Relaxed structures from a DFT study of the aqueous cleavage of the Ge-Si bond of GeH2(OH)-SiH3 (a cluster model of SiGe) by F⁻ with NH4⁺; 3 further explicit waters, its parts already together

They can include metastable forms and fragments. Learned potentials proposed many of the starting structures.

The reactants' complex (1 F, 1 Ge, 16 H, 1 N, 4 O and 1 Si atoms, singlet), relaxed in B3LYP-D4 in a continuum of water:
24
pbc="F F F"
O 0.372 -0.5 1.015
Ge 2.072 -1.055 1.42
Si 3.389 -0.884 -0.575
F -1.857 0.539 -1.942
N 0.052 1.773 -0.634
O -1.795 0.775 2.229
O -3.502 1.023 0.011
O -0.862 -1.703 -1.083
H -0.056 -1.041 0.299
H 1.965 -2.491 1.976
H 2.489 -0.077 2.532
H 4.8 -1.25 -0.292
H 2.844 -1.797 -1.612
H 3.334 0.512 -1.08
H 0.87 2.017 -1.2
H 0.307 1.04 0.065
H -0.719 1.362 -1.243
H -0.286 2.611 -0.151
H -2.407 0.848 1.462
H -1.008 0.31 1.869
H -2.921 0.813 -0.774
H -4.196 0.348 0.002
H -1.592 -2.291 -0.838
H -1.296 -0.881 -1.454

The products' complex (1 F, 1 Ge, 16 H, 1 N, 4 O and 1 Si atoms, singlet), relaxed in B3LYP-D4 in a continuum of water:
24
pbc="F F F"
O -1.772 -1.282 -0.548
Ge -0.534 -1.891 -1.773
Si -1.14 2.725 0.064
F -1.439 -3.642 -1.602
N 2.323 0.549 -0.158
O 0.318 -0.156 -1.801
O -0.958 -1.039 2.03
O 1.231 0.522 2.439
H -2.442 -1.978 -0.447
H -0.971 -1.855 -3.245
H 0.749 -2.534 -1.228
H -1.594 1.705 1.037
H 0.339 2.823 0.093
H -1.725 4.042 0.419
H 2.676 1.483 -0.39
H 3.087 -0.126 -0.262
H 1.981 0.543 0.832
H 1.521 0.292 -0.817
H 0.441 -0.066 2.316
H -0.257 0.54 -2.154
H -0.814 -1.951 2.326
H -1.222 -1.118 1.075
H 1.784 0.068 3.093
H -1.583 2.345 -1.301

An intermediate (1 F, 1 Ge, 16 H, 1 N, 4 O and 1 Si atoms, singlet), relaxed in B3LYP-D4 in a continuum of water:
24
pbc="F F F"
O -1.517 -0.946 0
Ge -1.259 -2.163 1.274
Si -2.318 1.995 1.14
F 0.31 -1.696 2.053
N 0.973 1.764 -0.584
O 0.049 -0.444 -2.128
O 2.362 -0.197 0.87
O 2.512 -1.513 -1.557
H 2.46 -2.48 -1.511
H -0.974 -3.505 0.612
H -2.266 -2.044 2.415
H -1.223 3.036 0.872
H -3.488 2.849 0.666
H -2.456 2.271 2.632
H 0.195 2.207 -0.07
H 1.519 1.138 0.06
H 0.59 1.162 -1.34
H -1.825 -0.036 0.368
H -0.577 -0.703 -1.401
H 1.582 2.49 -0.976
H 2.504 -0.737 0.055
H -0.44 -0.544 -2.958
H 1.615 -1.221 -1.851
H 1.671 -0.683 1.359

An intermediate (1 F, 1 Ge, 16 H, 1 N, 4 O and 1 Si atoms, singlet), relaxed in B3LYP-D4 in a continuum of water:
24
pbc="F F F"
O 0.714 2.793 0.124
Ge 1.262 0.972 0.291
Si -0.402 0.02 1.709
F 1.815 -1.352 0.269
N -1.802 -0.218 -2.088
O 2.764 -2.417 2.437
O 0.232 -2.087 -1.619
O -1.681 2.398 -1.04
H 0.66 3.237 0.985
H 2.678 1.127 0.872
H 1.223 0.695 -1.216
H -1.257 -0.927 0.95
H -1.282 1.081 2.273
H 0.228 -0.704 2.842
H -1.007 -0.869 -1.861
H -1.874 -0.116 -3.106
H -1.677 0.732 -1.657
H -2.677 -0.626 -1.741
H 2.389 -2.006 1.61
H 2.195 -2.088 3.148
H -0.16 -2.936 -1.365
H 0.853 -1.847 -0.869
H -2.368 2.504 -0.366
H -0.828 2.632 -0.581
